Calculated properties

With a mean-field microkinetic model on optB88-vdW//rev-vdW-DF2 (worse than guessing on published processes), we obtain for rhodium thermal ALD on Rh(100), metal precursor [RhCl(CO)<sub>2</sub>]2, co-reactant N<sub>2</sub>H<sub>4</sub> (doses: 10 Pa for 2 s then 100 Pa for 10 s, with 5 s purges) (remark: this model missed its lab check; depends on steps whose barriers are unknown; the model has no sink for the precursor's carbon, so any that stays limits growth) a lowest temperature of the ALD window (scanned from 50 to 400 °C) of 50 °C.
Calculations on thermal (plasma-free) ALD of W on W(110), WCl<sub>6</sub> + SiH<sub>4</sub> chemistry (doses: 10 Pa for 2 s then 100 Pa for 10 s, with 5 s purges) with a mean-field microkinetic model on optB88-vdW//rev-vdW-DF2 (worse than guessing on published processes) (remark: this model missed its lab check; some by-products' volatility is assumed) yield a lowest temperature of the ALD window (scanned from 50 to 400 °C) of 275 °C and a highest temperature of the ALD window (scanned from 50 to 400 °C) of 400 °C.
Calculations on thermal atomic layer deposition of TiSi2 from TiI4 followed by Si3H8 on the Si/Ti-terminated (131) surface of C54-TiSi2 (indexed with a < b < c) (doses: 10 Pa for 2 s then 100 Pa for 10 s, with 5 s purges) with a mean-field microkinetic model on optB88-vdW//rev-vdW-DF2 (worse than guessing on published processes) (remark: this model missed its lab check; some by-products' volatility is assumed) yield a lowest temperature of the ALD window (scanned from 50 to 400 °C) of 325 °C and a highest temperature of the ALD window (scanned from 50 to 400 °C) of 400 °C.